Formula, Space group, Case, Functional, Remark, Formation energy [eV]
InGa5P4As2, C222, "neutral P-on-Ga antisite (site 2 of 3), 24-atom cell, from the pure elements", DFT-LDA, doubtful: it includes the strain energy of another functional's geometry, 2.39
InAl6Sb7, No. 160, "neutral Sb vacancy (site 1 of 7), 42-atom cell, μi = μi(pure element)", r²SCAN, -, 4.00
AgAu3Cu2Sn2, Pm, "neutral Cu vacancy (next to 1 Ag, 3 Au, 2 Cu and 4 Sn), 32-atom cell, from the pure elements", GGA-PBEsol, -, 0.32
Sc2MoO6, P42/mnm, "neutral Sc vacancy, 36-atom cell, from the pure elements", HSE, doubtful: it includes the strain energy of another functional's geometry, 13.68
TiVGe, No. 139, "neutral Ge vacancy, 30-atom cell, μi = μi(pure element)", r2SCAN-L, doubtful: it includes the strain energy of another functional's geometry, 3.69
Sn3Si4C3, No. 1, "neutral C vacancy (site 3 of 3), 30-atom cell, μi = μi(pure element)", r2SCAN+D3(BJ)-ATM, -, 1.02
Ta6MoC7, No. 12, "neutral Ta vacancy (site 1 of 3), 42-atom cell, μi = μi(pure element)", revTPSS, doubtful: it includes the strain energy of another functional's geometry, 4.14
CeNiGa6, No. 123, "neutral Ce vacancy, 32-atom cell, μi = μi(pure element)", HSE, doubtful: it includes the strain energy of another functional's geometry, 0.07
Ti2TaAl3, No. 65, "neutral Al vacancy (next to 4 Al, 4 Ta and 4 Ti), 36-atom cell, μi = μi(pure element)", HSE, doubtful: it includes the strain energy of another functional's geometry, 3.29
BaPtCu, No. 187, "neutral B interstitial, 24-atom cell, μi = μi(pure element)", r²SCAN, -, 1.20
ScInCrF6, No. 5, "neutral F vacancy (site 3 of 3), 27-atom cell, μi = μi(pure element)", r2SCAN+rVV10, doubtful: it includes the strain energy of another functional's geometry, 5.93
MgTiCu4In2, No. 123, "neutral In vacancy (site 1 of 2), 32-atom cell, μi = μi(pure element)", HSE, doubtful: it includes the strain energy of another functional's geometry, 1.94